Relaxed structures from a DFT study of interstitial Al at the Si core of the Lomer edge dislocation in SiC (F-43m)

They can include metastable forms and reference structures, such as a clean host or a free molecule. Learned potentials proposed many of the starting structures, and made any amorphous part.

The defect in the dipole's cell (AlC280Si280, charge +1), relaxed in r2SCAN:
561
Lattice="15.3561 -15.482 -1.5404 15.3562 15.482 1.5401 0 0 12.3218" pbc="T T T"
Si 12.417 -0.811 -0.053
Si 15.26 -13.817 0.004
C 16.876 -12.715 0.005
C 13.875 -12.646 0.001
Si 15.721 -9.387 0.002
Si 18.785 -9.422 0.01
Si 12.722 -9.31 -0.002
Si 9.721 -9.199 -0.002
C 14.258 -8.253 -0.002
C 17.285 -8.29 0.004
C 20.382 -8.313 0.024
C 8.183 -8.181 -0.002
C 11.259 -8.194 -0.003
Si 9.727 -5.152 -0.005
Si 6.65 -5.147 0
Si 12.746 -5.072 -0.007
Si 15.75 -5 -0.003
Si 18.828 -4.949 0.004
Si 21.969 -4.884 0.006
Si 25.118 -4.887 0.005
C 8.191 -4.156 -0.002
C 11.205 -4.053 -0.011
C 5.187 -4.031 0.004
C 14.191 -3.924 -0.009
C 17.232 -3.867 -0.001
C 20.349 -3.795 0.003
C 26.741 -3.797 0.003
C 23.545 -3.699 0.004
Si 6.978 -0.977 0.029
Si 9.489 -1.045 -0.01
Si 4.102 -0.683 0.015
Si 1.083 -0.585 0.005
Si 15.341 -0.61 -0.006
Si 18.398 -0.524 -0.002
Si 28.709 -0.518 0.002
Si 21.567 -0.367 0.001
Si 25.529 -0.365 0.001
Si 8.499 1.524 0.435
Si 10.572 1.237 1.404
C 15.033 -14.907 1.544
Si 14.047 -11.558 1.541
Si 17.076 -11.623 1.545
C 15.631 -10.476 1.544
C 12.659 -10.363 1.539
Si 8.184 -7.172 1.538
Si 11.266 -7.178 1.537
Si 14.281 -7.19 1.539
Si 17.317 -7.187 1.547
Si 23.536 -7.216 1.547
C 6.641 -6.159 1.539
C 9.73 -6.161 1.536
C 12.773 -6.11 1.536
C 15.787 -6.082 1.542
C 21.984 -6.04 1.549
Si 8.195 -3.155 1.532
Si 5.25 -2.988 1.541
Si 11.154 -3.021 1.53
Si 14.095 -2.857 1.54
Si 17.129 -2.771 1.541
Si 20.274 -2.672 1.543
Si 26.821 -2.671 1.543
Si 23.547 -2.542 1.544
C 6.794 -2.001 1.539
C 9.62 -2.033 1.528
C 12.517 -1.807 1.534
C 15.51 -1.691 1.538
C 18.587 -1.62 1.541
C 28.511 -1.615 1.543
C 21.785 -1.484 1.542
C 25.309 -1.483 1.542
Si 13.45 1.571 1.526
Si 16.471 1.654 1.535
Si 19.462 1.758 1.539
Si 27.623 1.76 1.541
Si 22.257 2.088 1.539
Si 24.826 2.089 1.54
C 11.756 2.634 1.514
C 14.834 2.754 1.531
C 17.847 2.834 1.538
C 20.71 3.056 1.539
C 26.371 3.056 1.54
C 23.541 3.328 1.539
Si 9.757 5.945 1.543
Si 12.91 6.041 1.538
Si 15.993 6.092 1.538
Si 18.999 6.172 1.54
Si 22.002 6.283 1.539
C 8.169 7.105 1.548
C 14.422 7.178 1.54
C 17.461 7.228 1.54
C 20.463 7.288 1.54
Si 18.998 10.427 1.543
Si 12.904 10.53 1.544
Si 15.993 10.495 1.542
C 14.507 11.62 1.543
C 17.56 11.581 1.544
C 18.705 -10.536 1.554
Si 20.414 -7.187 1.558
C 18.858 -6.066 1.551
C 3.908 -1.755 1.554
Si 5.948 1.507 1.586
Si 2.932 1.613 1.552
C 7.55 2.512 1.581
C 4.556 2.688 1.556
Si 6.544 5.999 1.561
C 11.302 7.13 1.551
C 10.581 0.334 3.049
Si 15.288 -13.819 3.083
C 16.94 -12.719 3.086
C 13.897 -12.647 3.082
Si 15.731 -9.389 3.084
Si 18.803 -9.43 3.093
Si 12.726 -9.311 3.079
Si 9.722 -9.199 3.079
C 14.264 -8.256 3.08
C 17.297 -8.296 3.088
C 20.411 -8.344 3.097
C 8.183 -8.182 3.078
C 11.261 -8.196 3.077
Si 6.65 -5.143 3.077
Si 9.723 -5.149 3.075
Si 12.741 -5.07 3.076
Si 15.746 -4.998 3.083
Si 18.827 -4.949 3.089
Si 21.97 -4.886 3.087
Si 25.117 -4.889 3.085
C 8.188 -4.151 3.071
C 11.2 -4.05 3.071
C 5.184 -4.031 3.078
C 14.185 -3.922 3.081
C 17.228 -3.865 3.084
C 20.349 -3.796 3.086
C 26.74 -3.798 3.084
C 23.545 -3.7 3.085
Si 7.026 -0.98 3.081
Si 9.359 -1.017 3.065
Si 4.128 -0.673 3.099
Si 12.273 -0.716 3.071
Si 1.09 -0.583 3.087
Si 15.296 -0.6 3.075
Si 18.382 -0.522 3.08
Si 28.71 -0.517 3.083
Si 21.561 -0.366 3.081
Si 25.528 -0.365 3.082
C 5.812 0.383 3.098
C 2.746 0.515 3.088
C 13.632 0.494 3.071
C 16.698 0.569 3.077
C 19.779 0.673 3.08
C 27.307 0.673 3.082
C 22.726 1.072 3.08
C 24.358 1.071 3.08
Si 8.044 3.562 3.097
Si 11.483 3.733 3.062
Si 4.822 3.783 3.096
Si 14.629 3.848 3.073
Si 17.671 3.922 3.078
Si 20.613 4.106 3.08
Si 26.465 4.106 3.079
Si 23.539 4.292 3.079
C 9.745 4.726 3.052
C 6.521 4.814 3.103
C 12.974 4.911 3.071
C 16.077 4.998 3.078
C 19.06 5.118 3.08
C 22.013 5.279 3.08
C 25.065 5.279 3.079
Si 11.294 8.273 3.085
Si 14.405 8.289 3.081
Si 17.447 8.297 3.081
Si 20.46 8.308 3.08
C 9.738 9.436 3.086
C 12.86 9.403 3.085
C 15.941 9.403 3.082
C 18.957 9.38 3.081
Si 14.617 12.72 3.084
Si 17.67 12.66 3.088
C 16.244 13.81 3.086
C 15.049 -14.904 4.624
Si 14.059 -11.559 4.622
Si 17.104 -11.626 4.626
C 18.743 -10.556 4.629
C 15.65 -10.483 4.623
C 12.667 -10.366 4.619
Si 8.183 -7.171 4.617
Si 11.266 -7.178 4.616
Si 14.283 -7.192 4.619
Si 17.323 -7.192 4.626
Si 20.431 -7.206 4.633
Si 23.541 -7.223 4.628
C 6.64 -6.156 4.617
C 9.729 -6.161 4.614
C 12.774 -6.113 4.615
C 15.79 -6.086 4.621
C 18.868 -6.076 4.628
C 21.99 -6.047 4.628
Si 8.184 -3.15 4.611
Si 5.247 -2.991 4.621
Si 11.13 -3.01 4.609
Si 14.066 -2.836 4.616
Si 17.114 -2.763 4.62
Si 20.269 -2.67 4.623
Si 26.821 -2.671 4.623
Si 23.546 -2.542 4.624
C 6.772 -2.013 4.612
C 9.609 -2.031 4.603
C 3.909 -1.754 4.632
C 12.473 -1.775 4.611
C 15.485 -1.679 4.617
C 18.575 -1.616 4.621
C 28.513 -1.614 4.623
C 21.78 -1.482 4.622
C 25.309 -1.482 4.623
Si 6.186 1.442 4.635
Si 10.18 1.425 4.582
Si 3.01 1.601 4.628
Si 13.358 1.586 4.609
Si 16.438 1.658 4.616
Si 19.449 1.759 4.619
Si 27.634 1.76 4.621
Si 22.254 2.088 4.62
Si 24.828 2.088 4.62
C 8.143 2.398 4.633
C 11.616 2.645 4.607
C 4.74 2.664 4.632
C 14.78 2.754 4.614
C 17.826 2.833 4.619
C 20.703 3.055 4.62
C 26.378 3.055 4.62
C 23.541 3.327 4.62
Si 9.735 5.913 4.613
Si 6.59 5.955 4.639
Si 12.903 6.031 4.614
Si 15.989 6.09 4.619
Si 18.997 6.172 4.62
Si 22.001 6.283 4.62
C 8.177 7.092 4.626
C 11.288 7.105 4.617
C 14.416 7.173 4.619
C 17.458 7.227 4.62
C 20.462 7.288 4.62
Si 18.997 10.427 4.62
Si 12.902 10.528 4.624
Si 15.991 10.494 4.624
C 14.505 11.619 4.625
C 17.558 11.58 4.627
C 11.198 -4.053 6.147
C 14.177 -3.917 6.15
Si 9.34 -1.029 6.147
Si 12.223 -0.688 6.141
C 10.496 0.374 6.133
Si 15.295 -13.818 6.164
C 16.949 -12.719 6.167
C 13.903 -12.647 6.162
Si 15.737 -9.392 6.162
Si 18.817 -9.441 6.169
Si 12.728 -9.312 6.159
Si 9.722 -9.199 6.158
C 20.429 -8.362 6.174
C 14.268 -8.258 6.158
C 17.308 -8.304 6.163
C 8.184 -8.181 6.158
C 11.262 -8.196 6.157
Si 6.647 -5.143 6.158
Si 9.721 -5.148 6.153
Si 12.737 -5.069 6.151
Si 15.742 -4.995 6.156
Si 18.824 -4.946 6.161
Si 21.971 -4.885 6.165
Si 25.118 -4.889 6.164
C 8.185 -4.153 6.152
C 5.18 -4.035 6.162
C 17.223 -3.862 6.158
C 20.347 -3.795 6.162
C 26.741 -3.798 6.163
C 23.545 -3.699 6.163
Si 7.035 -1.014 6.163
Si 4.155 -0.671 6.17
Si 1.104 -0.582 6.165
Si 15.274 -0.592 6.155
Si 18.372 -0.519 6.159
Si 28.717 -0.516 6.163
Si 21.559 -0.366 6.161
Si 25.53 -0.365 6.162
C 5.876 0.386 6.176
C 2.776 0.519 6.169
C 13.597 0.506 6.152
C 16.68 0.573 6.157
C 19.771 0.674 6.16
C 27.315 0.675 6.162
C 22.725 1.072 6.161
C 24.359 1.071 6.161
Si 8.175 3.568 6.183
Si 4.884 3.766 6.174
Si 11.478 3.752 6.152
Si 14.62 3.849 6.155
Si 17.666 3.922 6.159
Si 20.611 4.106 6.16
Si 26.47 4.106 6.16
Si 23.54 4.292 6.16
C 6.583 4.774 6.18
C 9.775 4.758 6.168
C 12.976 4.913 6.156
C 16.074 4.996 6.159
C 19.058 5.117 6.16
C 22.013 5.278 6.16
C 25.068 5.278 6.159
Si 11.287 8.259 6.162
Si 14.403 8.286 6.16
Si 17.446 8.297 6.16
Si 20.46 8.309 6.159
C 9.739 9.431 6.165
C 12.855 9.395 6.162
C 15.939 9.401 6.162
C 18.957 9.381 6.161
Si 14.619 12.722 6.164
Si 17.673 12.663 6.168
C 16.247 13.811 6.166
C 15.047 -14.905 7.704
Si 14.058 -11.558 7.702
Si 17.101 -11.626 7.707
C 18.741 -10.554 7.71
C 15.648 -10.482 7.703
C 12.666 -10.365 7.699
Si 8.183 -7.17 7.698
Si 11.264 -7.177 7.696
Si 14.282 -7.191 7.696
Si 17.321 -7.19 7.697
Si 20.42 -7.189 7.699
Si 23.541 -7.216 7.711
C 6.641 -6.154 7.7
C 9.727 -6.159 7.695
C 12.772 -6.112 7.691
C 15.79 -6.087 7.692
C 18.861 -6.067 7.695
C 21.988 -6.041 7.704
Si 8.187 -3.158 7.695
Si 5.25 -2.995 7.705
Si 11.133 -3.018 7.684
Si 14.069 -2.841 7.684
Si 17.116 -2.766 7.697
Si 20.269 -2.671 7.701
Si 26.823 -2.671 7.703
Si 23.546 -2.542 7.703
C 6.774 -2.024 7.707
C 9.613 -2.043 7.685
C 3.916 -1.752 7.708
C 12.475 -1.782 7.67
C 15.486 -1.681 7.693
C 18.575 -1.616 7.699
C 28.516 -1.613 7.703
C 21.78 -1.483 7.701
C 25.311 -1.483 7.702
Si 6.2 1.439 7.718
Si 10.18 1.423 7.682
Si 3.022 1.601 7.709
Si 13.358 1.587 7.693
Si 16.438 1.658 7.698
Si 19.449 1.759 7.7
Si 27.638 1.761 7.702
Si 22.255 2.088 7.701
Si 24.83 2.088 7.701
C 11.618 2.645 7.696
C 4.756 2.66 7.716
C 14.78 2.754 7.697
C 17.826 2.833 7.699
C 20.704 3.054 7.7
C 26.38 3.054 7.7
C 23.542 3.327 7.7
Si 6.62 5.931 7.721
Si 9.747 5.922 7.712
Si 12.909 6.033 7.698
Si 15.991 6.091 7.699
Si 18.998 6.173 7.7
Si 22.002 6.284 7.7
C 8.186 7.09 7.715
C 11.295 7.108 7.708
C 14.419 7.175 7.7
C 17.46 7.229 7.701
C 20.463 7.29 7.7
Si 18.996 10.427 7.702
Si 12.903 10.528 7.701
Si 15.992 10.494 7.702
C 14.506 11.619 7.702
C 17.558 11.58 7.705
C 8.181 2.389 7.753
Si 15.282 -13.819 9.245
C 16.929 -12.718 9.248
C 13.894 -12.646 9.243
Si 15.726 -9.388 9.241
Si 18.794 -9.424 9.244
Si 12.724 -9.31 9.239
Si 9.721 -9.199 9.239
C 14.261 -8.254 9.237
C 17.291 -8.293 9.239
C 20.389 -8.313 9.229
C 8.184 -8.18 9.238
C 11.26 -8.194 9.236
Si 9.722 -5.15 9.236
Si 6.65 -5.144 9.243
Si 12.742 -5.073 9.23
Si 15.75 -5.003 9.229
Si 18.827 -4.949 9.239
Si 21.97 -4.884 9.244
Si 25.118 -4.887 9.245
C 8.187 -4.15 9.243
C 11.199 -4.054 9.227
C 14.193 -3.932 9.216
C 17.229 -3.867 9.235
C 20.349 -3.795 9.241
C 26.742 -3.796 9.243
C 23.546 -3.699 9.244
Si 7.044 -1.002 9.238
Si 9.359 -1.037 9.217
Si 4.146 -0.676 9.246
Si 12.281 -0.733 9.207
Si 1.101 -0.583 9.246
Si 15.297 -0.603 9.235
Si 18.382 -0.523 9.24
Si 28.716 -0.517 9.243
Si 21.562 -0.367 9.242
Si 25.531 -0.365 9.242
C 10.57 0.321 9.186
C 2.772 0.518 9.25
C 13.625 0.492 9.23
C 16.695 0.569 9.237
C 19.778 0.672 9.24
C 27.314 0.674 9.242
C 22.728 1.071 9.241
C 24.361 1.071 9.241
Si 11.495 3.749 9.236
Si 14.63 3.849 9.236
Si 17.672 3.922 9.239
Si 20.614 4.106 9.24
Si 26.47 4.106 9.24
Si 23.542 4.292 9.24
C 12.984 4.915 9.24
C 16.079 4.998 9.239
C 19.061 5.118 9.24
C 22.014 5.279 9.24
C 25.068 5.279 9.239
Si 11.296 8.274 9.243
Si 14.407 8.29 9.24
Si 17.449 8.299 9.242
Si 20.461 8.31 9.241
C 9.741 9.436 9.245
C 12.862 9.403 9.241
C 15.942 9.403 9.242
C 18.96 9.384 9.245
Si 14.622 12.721 9.243
Si 17.677 12.663 9.244
C 16.252 13.813 9.245
C 5.189 -4.027 9.254
C 5.859 0.377 9.254
Si 8.188 3.546 9.297
Si 4.877 3.764 9.259
C 9.782 4.742 9.28
C 6.588 4.761 9.288
C 12.539 -1.836 10.727
C 15.029 -14.907 10.785
Si 14.042 -11.557 10.783
Si 17.064 -11.62 10.788
C 15.622 -10.475 10.782
C 18.678 -10.533 10.786
C 12.656 -10.362 10.78
Si 8.184 -7.172 10.779
Si 11.266 -7.177 10.777
Si 14.281 -7.191 10.777
Si 17.316 -7.188 10.781
Si 20.415 -7.187 10.787
Si 23.535 -7.211 10.79
C 6.641 -6.158 10.781
C 9.73 -6.161 10.777
C 12.773 -6.111 10.774
C 15.787 -6.083 10.776
C 18.858 -6.067 10.783
C 21.983 -6.038 10.787
Si 8.194 -3.157 10.786
Si 5.257 -2.983 10.795
Si 11.157 -3.026 10.766
Si 14.107 -2.872 10.752
Si 17.132 -2.772 10.777
Si 20.275 -2.673 10.782
Si 26.822 -2.671 10.784
Si 23.547 -2.542 10.784
C 6.803 -1.987 10.806
C 9.618 -2.036 10.767
C 3.914 -1.752 10.79
C 15.513 -1.694 10.772
C 18.589 -1.62 10.779
C 28.514 -1.614 10.783
C 21.786 -1.484 10.782
C 25.31 -1.483 10.783
Si 10.486 1.27 10.751
Si 6.103 1.414 10.807
Si 2.991 1.599 10.794
Si 13.436 1.558 10.779
Si 16.465 1.652 10.779
Si 19.46 1.757 10.781
Si 27.633 1.76 10.782
Si 22.258 2.088 10.781
Si 24.83 2.089 10.781
C 11.686 2.645 10.78
C 4.715 2.67 10.804
C 14.814 2.756 10.777
C 17.841 2.834 10.779
C 20.71 3.055 10.78
C 26.378 3.055 10.781
C 23.543 3.327 10.78
Si 9.767 5.948 10.805
Si 6.554 5.999 10.793
Si 12.915 6.043 10.779
Si 15.995 6.093 10.779
Si 19.001 6.173 10.78
Si 22.003 6.284 10.78
C 8.176 7.103 10.793
C 11.306 7.131 10.779
C 14.425 7.18 10.779
C 17.463 7.23 10.781
C 20.464 7.289 10.78
Si 19 10.43 10.788
Si 12.905 10.53 10.783
Si 15.994 10.495 10.783
C 14.508 11.62 10.783
C 17.561 11.581 10.785
C 8.064 2.226 10.969
C 10.842 0.167 12.218
C 2.735 0.516 12.333
C 13.707 0.47 12.311
C 16.73 0.564 12.317
C 19.792 0.671 12.321
C 27.306 0.673 12.323
C 22.731 1.071 12.321
C 24.361 1.072 12.322
Si 4.803 3.806 12.341
Si 11.507 3.767 12.322
Al 8.007 3.866 12.346
Si 14.643 3.852 12.318
Si 17.678 3.923 12.32
Si 20.616 4.106 12.321
Si 26.464 4.107 12.321
Si 23.54 4.292 12.321
C 9.837 4.817 12.337
C 6.385 4.942 12.328
C 13.001 4.922 12.315
C 16.088 5.001 12.318
C 19.065 5.119 12.32
C 22.015 5.28 12.32
C 25.064 5.28 12.319
Si 11.295 8.276 12.326
Si 14.407 8.291 12.322
Si 17.448 8.297 12.322
Si 20.461 8.308 12.322
C 9.739 9.439 12.326
C 12.862 9.404 12.324
C 15.943 9.404 12.323
C 18.959 9.381 12.325
Si 14.62 12.721 12.324
Si 17.674 12.661 12.325
C 16.249 13.811 12.325
C 5.78 0.386 12.356
